Simulation summary

We ran B3LYP-D4/C-PCM with no outer waters on [Ga(CH3N5)(OH)2(H2O)3]⁺(aq) (octahedral, singlet, ligand bound by 1 ring N, protonated at ring N; ligand, in any protonation state: 5-aminotetrazolate) and found that its O-H bond length of the most positive H is 0.972 Å, its zero-point energy is 437.3 kJ/mol and its coordination number of Ga is 6. We ran LAK on r2SCAN geometries on an In atom (bonded to 5 O; 2.52 Å from the defect) at interstitial H (charge -1; as H on metal; nearest metals Ga at 1.5 Å, Ga at 2.5 Å, In at 2.5 Å, Ga at 3.0 Å and Ga at 3.2 Å) in amorphous In-Ga-O with In:Ga = 1:5 (remark: such values missed their lab check, which had only other elements; a learned potential made the glass; usually not the lowest form at this charge; includes a lasting rearrangement of the glass) and found that its quadrupole coupling C_Q of ¹¹⁵In is -129 MHz. We ran PBEsol on a single Cu adatom on Ga-substituted Ru(0001) (Ga in 1/4 of the top layer) (remark: the added element's arrangement is assumed) and found that its distance to the nearest Ga atom (at the easiest hop's saddle) is 2.37 Å, its height above the clean surface's outermost atom (at the easiest hop's saddle) is 1.69 Å, its Bader charge (at the easiest hop's saddle) is 0.02 e and its magnitude of its Hirshfeld spin moment (at the easiest hop's saddle) is 0.00 μB. We ran r2SCAN-D4//ωB97X-D3(BJ) on the gas-phase dissociative ionization e⁻ + Si(nPr)F2 → SiF2 + nPr⁺ (rearranged) + 2 e⁻ (remark: not checked against measurements) and found that its thermochemical threshold energy at 0 K is 9.01 eV. When interstitial O in cubic BAs [F-43m] (neutral, 1e20 defects/cm³) is calculated with r2SCAN + T-matrix and Boltzmann transport (remark: this method missed its lab check; rough, as an atom is too loosely held to be harmonic), the lattice thermal conductivity at 300 K (free paths limited by boundaries to 20 nm) is 20.0 W/(m K), the lattice thermal conductivity at 300 K (free paths limited by boundaries to 100 nm) is 58.7 W/(m K) and the lattice thermal conductivity at 300 K (free paths limited by boundaries to 1000 nm) is 131 W/(m K). We ran HSE06 on extra O atom at an interstitial site near the amorphous Al2O3/amorphous InGa3Zn2O8 interface (1.2 Å into the amorphous Al2O3 from interface 2, bonded to 1 Ga + 1 O + 1 Zn at charge +2, bonded to 2 Al + 1 Zn at charge -2) (remark: one site in one model; the glass itself may hold the carrier; includes a wider rearrangement of the stack; not converged with the cell's size; this method missed its lab check; includes rebonding) and found that its mass-weighted displacement ΔQ between the charge states (0/-2) is 12.8 amu^½ Å. We ran HSE06 on interstitial Au in diamond cubic silicon [Fd-3m] (charge 0, spin 1/2, about Td symmetry, nucleus: Si with 4 Si at 2.36 Å, 4.7 Å from the atom with the most spin, mean of 4 alike) (remark: this charge is never the stable one; probably depends on the cell's size) and found that its net spin on the atom (in its Voronoi cell) is 0.003 electrons and its net s spin on the atom (in its PAW sphere) is 0.002 electrons. We ran r2SCAN+rVV10 on the reaction O-H* + Hf(MeCp)2Me2 → O-Hf(MeCp)2Me* + CH4 (Hf(MeCp)2Me2 = dimethylbis(methylcyclopentadienyl)hafnium) on SiOCH, modeled as methylated amorphous SiO2 with 2.8 Si-CH3 and 1.4 OH per nm² (cell footprint 1.45 nm²) (remark: one patch of a glass that a learned potential made; the slab may have a lower form) and found that its Bader charge of the reacting O atom at the transition state is -1.52 e, its Bader charge of the reacting H atom at the transition state is 0.54 e, its Bader charge of the reacting Hf atom at the transition state is 2.21 e and its Bader charge of the reacting C atom at the transition state is -0.51 e. We ran r2SCAN+rVV10 with spin–orbit coupling on Cl on S's site beside a vacancy of S in the same plane in free-standing monolayer 2H-MoS2 (remark: such values missed their lab check) and found that its transition level above valence band (+1/0) is 0.58 eV, its transition level below conduction band (+1/0) is 1.15 eV, its transition level relative to the vacuum level (+1/0) is -5.54 eV, its transition level above valence band (0/-1) is 1.67 eV, its transition level below conduction band (0/-1) is 0.06 eV and its transition level relative to the vacuum level (0/-1) is -4.45 eV. When a missing Si atom in zircon (ZrSiO4) (charge -1, spin 1/2, about C1 symmetry, nucleus: Zr with 8 O at 2.10 to 2.28 Å, 3.1 Å from the atom with the most spin) is calculated with HSE06 (remark: the state is in doubt; the isotropic part is numerically unsure by about 3 MHz; the isotropic part lacks core polarization), the principal ⁹¹Zr hyperfine value (smallest in size) is 2.10 MHz, the principal ⁹¹Zr hyperfine value (middle in size) is 3.79 MHz and the principal ⁹¹Zr hyperfine value (largest in size) is 4.03 MHz. We ran r²SCAN on a Ga atom (bonded to 4 O at 1.83 to 1.86 Å) in amorphous InGaZnO4 (a-InGaZnO4) (pristine structure from quench run 4) (remark: such values missed their lab check; a learned potential made the glass) and found that its quadrupole coupling C_Q of ⁷¹Ga is 20.0 MHz and its field-gradient asymmetry η is 0.56. When one Nb atom on free-standing monolayer 1H-MoS2 with two neighbouring empty S columns is calculated with r2SCAN+rVV10 (remark: not checked against measurements; a trap on the path costs more to leave; leaving the opening costs more), the barrier to pass through the sheet from where it lands is 2.18 eV. When Nb substituting for Si in 3C-silicon carbide [F-43m] (most stable geometry for each charge state) is calculated with r²SCAN (remark: not checked against measurements), the isotropic principal value of the elastic dipole (positive if it expands the crystal) (charge +1, Fermi level at the valence band top) is 10.5 eV. When a Ga atom (with a share of the trapped electrons; neighbours O at 1.88, 1.94 and 1.95 Å; nearest metal Ga at 2.43 Å; 3.97 Å from the defect) at interstitial H (charge -1; as a hydroxyl; nearest metals Ga at 2.4 Å, Ga at 2.4 Å, Ga at 2.5 Å, Ga at 2.8 Å and Ga at 3.2 Å) in amorphous Ga2O3 (a-Ga2O3) is calculated with r2SCAN ΔSCF (remark: not checked against measurements; a learned potential made the glass; metals trap two of the electrons, and in HSE06 such forms are almost never as stable as charge +1; includes a lasting rearrangement of the glass; without the cell's charged background, about 0.2 eV higher per unit of positive charge), the core-level Ga 2p binding-energy shift (relative to its element's mean in the defect-free film) is -0.86 eV. We ran a collision-limit estimate on ωB97M-V//PBE0-D3(BJ) with Lindemann falloff on the gas-phase reaction SiCl3N(C(CH3)(NCH(CH3)2))(CH(CH3)2) → SiCl3N(C(CH3)(NCH(CH3)2))(CHCH3) + CH3 (remark: not checked against measurements) and found that its log10 of an upper bound on the rate constant in s⁻¹ (300 °C, in 100 Pa of N2) is -9.6. We ran r2SCAN with spin–orbit coupling on Pt3Al [P4/mbm] (r2SCAN-optimized geometry) and found that its mean Fermi velocity is 3.70 ×10⁵ m/s. When the surface reaction CH2OH_ads → HCHO_ads + H_ads on single-crystal Ir(211) is calculated with harmonic transition-state theory on r2SCAN+rVV10//rev-vdW-DF2 (remark: the same calculation in rev-vdW-DF2 missed its lab check on barriers), the log10 of the forward rate constant in s⁻¹ (200 °C) is 7.7, the log10 of the forward rate constant in s⁻¹ (300 °C) is 8.5, the log10 of the forward rate constant in s⁻¹ (400 °C) is 9.2 and the log10 of the backward rate constant in s⁻¹ (300 °C, per site at unit coverages) is 2.8. When an O atom (bonded to 2 Si at 1.61 to 1.64 Å with an angle of 149°; 2.0 Å from the defect's centre; 0.3 Å into the amorphous SiO2 from the interface) at a regular Si-Si bond with added 2 H (charge 0; 1.3 Å into the Si from the interface) in a stack of model of the nitrided Si(001)–SiO2 interface is calculated with PBEsol ΔSCF on HSE06 geometries (remark: atoms' shifts narrowly missed their lab check; one small model of the interface), the core-level O 1s binding-energy shift (relative to the same atom without the defect) is 0.16 eV, the initial-state part of the O 1s shift (relative to the same atom without the defect) is 0.02 eV and the final-state (screening) part of the O 1s shift (relative to the same atom without the defect) is 0.14 eV. We ran RPBE//rev-vdW-DF2 on CH2OH(ads) → HCHO(ads) + H(ads) on Si-terminated TaSi2(10-12) (remark: not checked against measurements; the surface itself rearranges) and found that its reaction energy (each species adsorbed separately) is -0.43 eV. When the formation of cyclo[CH2CHCHCHCHCH]* and H* from 1,3-cyclohexadiene adsorbed on Ni(111) (chd: 1,3-cyclohexadiene) is calculated with rev-vdW-DF2, the C-H distance in the transition state (breaking bond) is 1.38 Å, the magnitude of the transition state's imaginary frequency (rigid slab) is 591 cm-1, the net Bader charge on the adsorbate in the transition state is -0.31 e and the zero-point correction to the forward barrier is -0.13 eV. When interstitial O in zinc-blende AlAs [F-43m] (charge -2, no free-carrier scattering) is calculated with r2SCAN + T-matrix and Boltzmann transport (remark: this method missed its lab check on dopants that give free carriers; the defect's scattering is probably a little low), the threshold defect concentration (lowering the lattice thermal conductivity at 300 K by 10%) is 2.7e+18 cm⁻³ and the threshold defect concentration (lowering the lattice thermal conductivity at 300 K by 50%) is 3.7e+19 cm⁻³. When wurtzite AlN co-doped with Li (8.33% of cation sites) and Hf (16.7% of cation sites) (cell and ions relaxed to zero stress, single Al36Hf8Li4N48 SQS cell) is calculated with HSE06, the static permittivity perpendicular to c (at fixed strain) is 9.07 and the static permittivity along c (at fixed strain) is 11.80. We ran rev-vdW-DF2 on surface-bound atomic sulfur on molybdenum (110) (1.8 S/nm², most stable site) and found that its height of S above the clean surface's top atoms is 1.73 Å, its distance from S to the nearest Mo is 2.39 Å and its Bader charge of S is -0.81 e. We ran rev-vdW-DF2//r2SCAN+rVV10 on the reaction Al(acac)* + F* + Sn(acac)2(g) → Al(acac)2* + SnF(acac)(g) at a top Al atom (originally bonded to 5 F) on (11-20) face of alpha-AlF3 (simulation cell with a 1.39 nm² cross-section parallel to the surface) (remark: not checked against measurements; a state may be metastable) and found that its reaction energy of the ligand's uptake is -0.46 eV.